Simulation summary

| crystal | symmetry | system | method | remark | result |
|---|---|---|---|---|---|
| 4H-SiC | P63mc | Al on Si's site next to C on Si's site, 4H polytype, charge -1, C1 symmetry, local vibrational mode: the 2nd highest of 3, in a phonon gap | r2SCAN meta-GGA | - | squared amplitude of the mode's normalized mass-weighted eigenvector on one C atom 1.69 Å from the defect's C 0.29; squared amplitude of the mode's normalized mass-weighted eigenvector on one C atom 1.68 Å from the defect's C 0.25; fraction of the mode's kinetic energy localized on the defect's C atom 0.14; squared amplitude of the mode's normalized mass-weighted eigenvector on one C atom 1.71 Å from the defect's C 0.05 |
| low-density amorphous InGaZnO$_{4}$ (5.24 g/cm³) | - | Ga atom (bonded to 5 O; 3.06 Å from the defect) at interstitial H (charge +1; as a hydroxyl; nearest metals In at 2.6 Å, In at 2.6 Å, In at 2.9 Å, Ga at 3.1 Å and In at 3.1 Å) | r2SCAN meta-GGA | not checked against measurements; a learned potential made the glass; without the cell's charged background, about 0.2 eV higher per unit of positive charge; with the core hole its sign may differ | initial-state contribution to the Ga 1s binding energy shift from the average over Ga atoms in the defect-free film -0.30 eV; initial-state ΔBE(Ga 1s) vs. the same atom without the defect 0.07 eV |